Calculated properties

Crystal & System & Method & Remark & Outward translational energy of desorbed WCl (estimated, 11.95 eV recoil) [eV] & Outward translational energy of desorbed WCl (estimated, 12.61 eV recoil) [eV] & Outward translational energy of desorbed WCl (estimated, 15.4 eV recoil) [eV] \\
\hline
initially bare W(110), then modified (added Cl: 1.2 per nm²) & recoil ejection of WCl from the surface, kick along the outward normal to the group WCl as a whole with ligands that it shared with its neighbours, which has 10 W-W and 2 Cl-W bonds to the surface and whose W lies 1.91 Å below the highest atom, 0.85 nm² cell at 0 K & r2SCAN molecular dynamics & not checked against measurements & 0.05 & 0.67 & 3.59 \\